Calculated properties

HSE06 predicts that K2MnZr3S8 (space group No. 160) has a calculated direct gap Eg^dir of 1.65 eV.
HSE06 gives KNaSO4 (space group P3m1) a calculated direct gap Eg^dir of 7.14 eV and a calculated fundamental gap including spin–orbit effects of 7.08 eV.
HSE06 predicts that FeGe2O4 (space group No. 91) has a calculated direct gap Eg^dir of 2.61 eV.
HSE06 predicts that Cs7Fe4S8 (space group Cc) has a calculated direct gap Eg^dir of 2.25 eV.
HSE06 predicts that RbAgCeBr6 (space group No. 163) has a calculated direct gap Eg^dir of 1.86 eV and a calculated fundamental gap including spin–orbit effects of 1.76 eV.
HSE06 predicts that InRhI6 (space group No. 5) has a calculated direct gap Eg^dir of 2.34 eV, a calculated fundamental gap including spin–orbit effects of 1.81 eV and a calculated direct band gap with SOC of 2.01 eV.
r2SCAN+U gives SrZnNi2F8 (space group No. 65) a calculated direct gap Eg^dir of 5.10 eV.
HSE06 predicts that Cu2Zn3(SO4)2(OH)6·4H2O (space group P-1) has a calculated direct gap Eg^dir of 4.56 eV.
HSE06 gives CrOBr (space group No. 59) a calculated direct gap Eg^dir of 3.00 eV.
HSE06 gives BaInVF6 (space group No. 156) a calculated direct gap Eg^dir of 3.30 eV.
r2SCAN predicts that RbVO2(SeO4)·3H2O (space group No. 4) has a calculated direct gap Eg^dir of 3.26 eV.
HSE06 gives C6H6ONBr (space group No. 4) a calculated direct gap Eg^dir of 4.79 eV and a calculated fundamental gap including spin–orbit effects of 4.75 eV.
HSE06 predicts that Ba2Ag(BO3)2 (space group C2/m) has a calculated direct gap Eg^dir of 2.06 eV.
HSE06 predicts that TlGeAsO6 (space group No. 149) has a calculated direct gap Eg^dir of 2.69 eV, a calculated fundamental gap including spin–orbit effects of 2.31 eV and a calculated direct band gap with SOC of 2.71 eV.
HSE06 gives Cs2RbH3 (space group No. 139) a calculated direct gap Eg^dir of 3.36 eV and a calculated fundamental gap including spin–orbit effects of 3.36 eV.
HSE06 predicts that KRhNpS3 (space group No. 63) has a calculated direct gap Eg^dir of 1.16 eV.
HSE06 predicts that Ta2O2(SO4)3 (space group No. 33) has a calculated direct gap Eg^dir of 5.60 eV, a calculated fundamental gap including spin–orbit effects of 5.57 eV and a calculated direct band gap with SOC of 5.59 eV.
HSE06 gives Rb3Dy2BiTe6 (space group No. 12) (remark: 4f levels left out) a calculated direct gap Eg^dir of 2.95 eV.
HSE06 gives SrPbF6 (space group No. 225) a calculated direct gap Eg^dir of 6.11 eV, a calculated fundamental gap including spin–orbit effects of 6.03 eV and a calculated direct band gap with SOC of 6.13 eV.
HSE06 gives TlCeP2Se6 (space group P21/c) a calculated direct gap Eg^dir of 2.65 eV.
HSE06 predicts that W2O3(PO4)2 (space group No. 62) has a calculated direct gap Eg^dir of 4.11 eV, a calculated fundamental gap including spin–orbit effects of 3.97 eV and a calculated direct band gap with SOC of 4.10 eV.
HSE06 predicts that Na2CaCuBr5 (space group No. 36) has a calculated direct gap Eg^dir of 3.64 eV and a calculated fundamental gap including spin–orbit effects of 3.63 eV.
HSE06 predicts that K4Ti4OI12 (space group No. 8) has a calculated direct gap Eg^dir of 1.82 eV and a calculated fundamental gap including spin–orbit effects of 1.76 eV.
HSE06 gives CsKFe2Br8 (space group P-1) a calculated direct gap Eg^dir of 3.04 eV.
HSE06 predicts that NbVCl6 (space group No. 162) has a calculated direct gap Eg^dir of 1.45 eV.
HSE06 predicts that Sr2SbCl (space group No. 141) has a calculated direct gap Eg^dir of 1.40 eV, a calculated fundamental gap including spin–orbit effects of 1.35 eV and a calculated direct band gap with SOC of 1.36 eV.
HSE06 predicts that Ba2SiSe2S2 (space group No. 11) has a calculated direct gap Eg^dir of 3.82 eV and a calculated fundamental gap including spin–orbit effects of 3.67 eV.
HSE06 gives BaBe2(BO3)2 (space group Fddd) a calculated direct gap Eg^dir of 7.51 eV and a calculated fundamental gap including spin–orbit effects of 7.37 eV.
HSE06 gives Cd3Zn3(BO3)4 (space group No. 146) a calculated direct gap Eg^dir of 3.85 eV and a calculated fundamental gap including spin–orbit effects of 3.85 eV.
GW (G0W0@r2SCAN) gives TlBr (space group Cmcm) a calculated direct gap Eg^dir of 3.56 eV, a VBM quasiparticle weight Z of 0.79, a Z(CBM) of 0.82, a calculated fundamental gap including spin–orbit effects of 3.26 eV and a calculated direct band gap with SOC of 3.33 eV. In the lab, TlBr (CsCl structure, Pm-3m) shows a smallest direct gap of 3.02 eV (4.2 K, X6+ to X6-). In the lab, TlBr (CsCl type, Pm-3m) shows a band gap of 2.68 eV.
HSE06 gives Fr3Sb2Cl9 (space group P-3m1) a calculated direct gap Eg^dir of 3.05 eV, a calculated fundamental gap including spin–orbit effects of 2.67 eV and a calculated direct band gap with SOC of 2.84 eV.
HSE06 predicts that C11H12ClN3O (space group No. 2) has a calculated direct gap Eg^dir of 3.27 eV and a calculated fundamental gap including spin–orbit effects of 3.24 eV.